Formula, Space group, System, Method, Remark, Result
AgLiAl2Te4, I-4, -, SG4, -, hole mass (harmonic mean over directions) 0.370 m_e
ZrSr2O2Te2, I4/mmm, -, DFT-r2SCAN, -, hole mass (harmonic mean over directions) 0.347 m_e; median energy of the optical transitions 4.759 eV
Bi4RuBr2, I4/m, "(110) in-plane biaxial strain of +3%, no out-of-plane cell relaxation", rev-vdW-DF2, doubtful, hole mass (harmonic mean over directions) 2.779 m_e
CdPb3Se2Te2, R-3m, -, DFT-PBEsol, -, hole mass (harmonic mean over directions) 0.399 m_e